Computed values

When Zn(C2H5)2 adsorbed on Cl-precovered Ir(111) with 6.8 Cl atoms per nm² (1.03 nm² cell) is calculated with optB88-vdW//rev-vdW-DF2 (remark: the same calculation in rev-vdW-DF2 missed its lab check on clean surfaces; an adsorbed state may be short-lived; it may split as it lands), the Ead (negative = bound) is -1.39 eV and the ΔΔE_ads vs. clean surface (positive = weaker binding) is 0.42 eV.
We ran HSE06 hybrid DFT on S incorporated on the O sublattice (S_O) in rutile SnO2 (in its lowest form at each charge) (remark: not checked against measurements) and found that its change in defect formation energy at -1.5% volumetric strain under hydrostatic deformation, charge state 0 is 253 meV, its change in defect formation energy at +1.5% volumetric strain under hydrostatic deformation, charge state 0 is -247 meV, its ΔE_form (-2% biaxial strain, (001) plane, q = 0) is 421 meV, its ΔE_form (+2% biaxial strain, (001) plane, q = 0) is -397 meV, its formation energy at -1% strain under [100] uniaxial stress relative to the unstrained crystal, charge state 0, energetically most favourable orientation is 20 meV and its formation energy at +1% strain under [100] uniaxial stress relative to the unstrained crystal, charge state 0, energetically most favourable orientation is -66 meV.
When La in place of Hf at the 180° domain wall on (010) in polar orthorhombic (Pca21) HfO2 (with the tetragonal pattern kept and the polar layers in register, at -2% biaxial strain across the polar axis, charge -1, defect at (0, 0, 0) of the non-polar parent's cell, one defect per 52 Å² of wall, wall moving with oxygen staying in its cation tetrahedron) is calculated with HSE06 on r²SCAN+rVV10 geometries (remark: not checked against measurements), the total barrier to moving the same area of domain wall with no defect present is 0.136 eV.
We ran RPBE on r²SCAN geometries on Y incorporated on the Al sublattice (Y_Al) in tetragonal TiAl3 in #139 (the lowest of the inequivalent sites) (remark: not checked against measurements) and found that its solution energy of Y relative to bulk Y and bulk Al is 1.34 eV.
We ran r²SCAN+rVV10 on a Bi adatom on bare ZrN(100) (remark: this method missed its lab check on barriers; the program warned about an electronic state) and found that its Ea for hopping along the fast-diffusion direction is 0.690 eV.
When an In atom (bonded to 5 O; 3.03 Å from the defect) at an O vacancy holding two H (charge 0; as two H on metals; the missing O was bonded to 2 In and 2 Zn; nearest metals In at 2.1 Å, Zn at 2.3 Å, In at 2.4 Å, Zn at 2.6 Å and Zn at 3.7 Å) in In-Ga-Zn oxide (amorphous, 5:1:3 metal atomic ratio) is calculated with r2SCAN meta-GGA (remark: such values missed their lab check, which had only other elements; a learned potential made the glass), the ¹¹⁵In quadrupolar coupling constant C_Q is 252 MHz and the asymmetry ηQ of the quadrupole coupling tensor is 0.34.
We ran ωB97M-V/SMD//B3LYP-D4 with 12 explicit outer waters on the aqueous equilibrium [Hg(C2H3O2)(H2O)3]⁺ + C2H3O2⁻ + H2O ⇌ [Hg(C2H3O2)2(H2O)4] (ligand, in any protonation state: acetate) (remark: this method missed its lab check; the method's mean absolute error on like measurements is 2.5 log units; a structure keeps a stray imaginary mode) and found that its log10 of the stability constant at 25 °C is 3.6 and its standard Gibbs energy of reaction (ΔrG°) at 25 °C is -20.7 kJ mol⁻¹.
When the gas-phase dissociation GeCl3(hfac)⁺ → GeCl2(hfac)⁺ + Cl (hfac: hexafluoroacetylacetonato) is calculated with ωB97M-V//ωB97X-D3(BJ) (remark: not checked against measurements), the dissociation energy at 0 K is 0.55 eV.
We ran HSE06 on r²SCAN geometries on an O atom (bonded to 1 In and 3 Zn at 1.93 to 2.21 Å) in a-InZnO (In:Zn = 1:2) (defect-free, quenched sample 7) (remark: such values missed their lab check; a learned potential made the glass) and found that its ¹⁷O quadrupole coupling constant (C_Q) is -1.47 MHz.
We ran transition-state theory on RPBE//r²SCAN+rVV10 on the reaction GaCl3(g) → GaCl2* + Cl* (dissociative adsorption; GaCl2 goes to the Al atom and Cl to the N atom) at two bonded surface atoms (bare Al and bare N) on bare AlN(11-20) (1.07 nm² cell) (remark: r2SCAN+rVV10 missed its lab check on barriers) and found that its log10 of the barrier-crossing rate in s⁻¹ per vacant site from the gas phase at 1100 °C and 1 Torr is -1.4, its log10 of the barrier-crossing rate in s⁻¹ per vacant site from the gas phase at 1350 °C and 1 Torr is -0.9, its log10 of the barrier-crossing rate in s⁻¹ per vacant site from the gas phase at 1600 °C and 1 Torr is -0.5, its log10 k for the surface reaction of the adsorbed reactant (k in s⁻¹, 1100 °C) is 3.8, its log10 k for the surface reaction of the adsorbed reactant (k in s⁻¹, 1350 °C) is 5.3 and its log10 k for the surface reaction of the adsorbed reactant (k in s⁻¹, 1600 °C) is 6.4.
We ran rev-vdW-DF2//r²SCAN+rVV10 on the removal of one surface atom as TaCl5(g) on Cl-covered Ta(110) at a coverage of 9.8 Cl atoms/nm², starting from the clean surface (0.92 nm² cell) (remark: not checked against measurements; an upper bound) and found that its ΔE_removal at the most favorable site found, with any ligands drawn from the surface is 7.60 eV.
When one impact of a neutral 25 eV Ar atom on clean Si(100)-p(2×2) asymmetric-dimer surface after addition of 16.9 F/nm² (incident along the normal, aimed at a point 0.1 Å from the highest Si atom, on a line that passes 1.43 Å from F 0.7 Å above the top and 1.53 Å from F 0.7 Å above the top, slab at 0 K, depths below the host's highest atom, negative above it) is calculated with r²SCAN molecular dynamics (remark: one trajectory, not a mean), the projectile depth position (t = 1.2 fs) is -3.75 angstrom, the projectile depth position (t = 7.1 fs) is -3.10 angstrom, the projectile depth position (t = 13 fs) is -2.46 angstrom, the projectile depth position (t = 20.4 fs) is -1.75 angstrom, the projectile depth position (t = 24.6 fs) is -1.48 angstrom and the projectile depth position (t = 50.2 fs) is -1.62 angstrom.